Computed values

CuGa2AsSe2 (I-4m2) was studied in Boltzmann equation in the hybrid HSE06, where its relative coherence contribution to the lattice thermal conductivity at 300 K (BTE, HSE06) equals 1.00 %, its lattice thermal conductivity anisotropy ratio κ_max/κ_min at 300 K (BTE, HSE06) equals 1.57, its HSE06 Boltzmann-transport lattice thermal conductivity κ_l along the poorest-conducting direction at 300 K equals 6.22 W m-1 K-1, its average phonon linewidth as a percentage of frequency at 300 K from a BTE calculation at the HSE06 level equals 1.50 %, its mean phonon thermal conductivity at 300 K from Boltzmann transport with the HSE06 hybrid functional equals 8.57 W m-1 K-1 and its orientation-averaged phonon thermal conductivity at 300 K for a crystallite size of 20 nm, calculated with the HSE06 hybrid functional equals 2.27 W m-1 K-1. The (11-22) surface of Nb5Ge3B (P63/mcm) was studied in DFT-r2SCAN, where its WF equals 4.26 eV. Mn5Al (Cmmm, #65) was studied in DFT-r2SCAN, where its K_0 equals 74 GPa. Pt3Au2 (R-3m, #166) was studied in DFT-r2SCAN, where its ω_p,a equals 6.37 eV, its ω_p (E ∥ b) equals 6.37 eV and its plasma energy along the c direction equals 4.54 eV. Within r²SCAN+U, CaLaFeTaO6 (Pc) is found to have a density of 6.75 g/cm^3 and an energy relative to the most stable decomposition products of -3 meV atom⁻¹. Within DFT-r2SCAN, an Y2SiS(100) slab (I4_1/amd, #141) is found to have a surface energy γ of 0.80 J m⁻². a Pr2SeS2(01-11) slab (P-3m1, #164) was studied in DFT-r2SCAN, where its surface energy γ equals 0.50 J m⁻². CuPtF6 (P-1) was studied in DFT-HSE06, where its formation energy per atom equals -1.60 eV/atom. Within Eliashberg theory (on r²SCAN's linear response, with PBEsol's spin-orbit correction), Sc5SbTe5 (C2/m, #12) is found to have a linear specific heat coefficient γ_el (r2SCAN, incl. any SOC correction) of 13.21 mJ/(mol K²), a T_c (anisotropic Eliashberg, r2SCAN, any SOC correction included) of 0.0 K, a λ_ep (r2SCAN, with any SOC correction) of 0.23, a r2SCAN superconducting transition temperature from isotropic Eliashberg theory including any spin-orbit correction of 0.0 K, an electron–phonon coupling constant times mean square phonon energy of 86.3 meV² and an ω_log (r2SCAN, with any SOC correction) of 16.1 meV. Y4AgIn3 (Im-3m, #229) was studied in DFT-r2SCAN, where its resistivity ρ at 300 K equals 46.3 μΩ-cm. Within an independent-particle absorption spectrum (r²SCAN, shifted to G0W0's gap), SrIn2O4 (Pnma, #62) (gap: G0W0, wavelength: 589, thickness: 500) is found to have a theoretical blueshift of the optical absorption onset from the electronic band gap of 0.31 eV, a real refractive index (589 nm) of 1.98 and a Δn(589 nm) of 0.031. Within an optimally tuned hybrid with spin-orbit coupling, struvite-type TlMgPO4·6H2O is found to have a theoretical electronic band gap of 7.41 eV.